Formula & Space group & Method & Remark & Formation energy [eV/atom] \\
\hline
VNbO5 & P2/m, No. 10 & LAK & doubtful: it includes the strain energy of another functional's geometry & -2.57 \\